DFT results

| crystal | symmetry | method | result |
|---|---|---|---|
| ZnGeSbAs | I212121, orthorhombic | MACE-MPA-0 (machine-learned potential) | shear modulus (Hill average) 19.70 GPa; Young's modulus (Hill average) 52.52 GPa; highest zone-centre vibration of the computed cell 223.8 cm⁻¹; energy of mixing from ZnGeAs2 and ZnGeSb2 in the I-42d structure 20.40 meV/atom; Poisson's ratio (Hill average) 0.333; longitudinal speed of sound in a polycrystal 3.863 km/s |
| Y2GaTe | R-3m | PET-OMAD-S (machine-learned potential) | shear modulus (Hill average) 29.41 GPa; Young's modulus (Hill average) 76.24 GPa; elastic constant C11 96.81 GPa; elastic constant C12 38.01 GPa; elastic constant C13 48.85 GPa; elastic constant C33 97.04 GPa |
| ordered Sr2Zn0.5Cd0.5O3 | C2/m, monoclinic | PBEsol | shear modulus (Hill average) 46.35 GPa; Young's modulus (Hill average) 119.7 GPa; highest zone-centre vibration of the computed cell 606.5 cm⁻¹; Poisson's ratio (Hill average) 0.291; longitudinal speed of sound in a polycrystal 5.292 km/s; transverse speed of sound in a polycrystal 2.871 km/s |
| Ag2Al2S2TeSe | P1 | PET-OMat-S (machine-learned potential) | shear modulus (Hill average) 18.84 GPa; Young's modulus (Hill average) 50.45 GPa; highest zone-centre vibration of the computed cell 405.7 cm⁻¹; energy of mixing from AgAlSTe and AgAlSSe in the Cc structure 4.438 meV/atom; Poisson's ratio (Hill average) 0.339; longitudinal speed of sound in a polycrystal 4.131 km/s |
| Mo8CP3 | P422, tetragonal | PET-OMat-S (machine-learned potential) | shear modulus (Hill average) 63.18 GPa; Young's modulus (Hill average) 174.1 GPa; highest zone-centre vibration of the computed cell 428.9 cm⁻¹; energy of mixing from Mo2P and Mo2C in the I4/mcm structure 52.95 meV/atom; Poisson's ratio (Hill average) 0.377; longitudinal speed of sound in a polycrystal 6.037 km/s |
| LaZnAs2 | P4/nmm | PBEsol | shear modulus (Hill average) 30.97 GPa; Young's modulus (Hill average) 81.33 GPa; elastic constant C11 110.7 GPa; elastic constant C12 45.28 GPa; elastic constant C13 58.64 GPa; elastic constant C33 107.4 GPa |
| LaCuSTe | P21/c, monoclinic | HSE06 | shear modulus (Hill average) 33.84 GPa; Young's modulus (Hill average) 86.26 GPa; Poisson's ratio (Hill average) 0.275; longitudinal speed of sound in a polycrystal 4.141 km/s; transverse speed of sound in a polycrystal 2.308 km/s; elastic Debye temperature 266.5 K |
| MgCd2S2Se | Cm, monoclinic | PBEsol | shear modulus (Hill average) 16.76 GPa; Young's modulus (Hill average) 45.79 GPa; Poisson's ratio (Hill average) 0.366; longitudinal speed of sound in a polycrystal 4.285 km/s; transverse speed of sound in a polycrystal 1.970 km/s; elastic Debye temperature 225.6 K |